When EuYIr$_2$As$_4$ [Immm] is calculated with PBE+U, the net spin moment is 0.00 Bohr magnetons per atom.